Computed values

Q: What does transition-state theory on optB88-vdW//r²SCAN+rVV10 give for tricarbonyl(trimethylenemethane)ruthenium adsorbed on chlorinated monoclinic HfO2(-111) surface with 2.3 terminal and 6.9 bridging Cl atoms per nm² (slab cell with a surface area of 1.31 nm²) (remark: not checked against measurements; includes the strain of a crowded layer)?
A: The log10 of the molecular desorption rate constant in s⁻¹ at 150 °C is 10.8, the log10 of the molecular desorption rate constant in s⁻¹ at 250 °C is 12.0 and the log10 of the molecular desorption rate constant in s⁻¹ at 350 °C is 12.8.

Q: What does transition-state theory on r²SCAN+rVV10 give for TiI4 adsorbed on a full inhibitor layer of butanethiol (bound by BuSH → C4H9S* + ½ H2; 5.7 per nm²), less one molecule per cell, on clean Ru(0001) surface (A = 1.57 nm², P = 10 Pa) (remark: not checked against measurements; the adsorbed precursor is ionized, so this holds only at about one per cell; with estimated vibrations)?
A: The log10 θ_mol,eq (fractional, non-reactive) at 400 °C is -5.6.